First-principles data

1. Ge6TeSe5 (space group Cm), (010) surface, 5.9 Å film: PBE0@PBE calculated band gap 2.1 eV
2. Hf$_{2}$Zr$_{2}$NbN$_{5}$ (110) (space group I4mm), 4.5 Å thick film: HSE03 calculated band gap 0.0 eV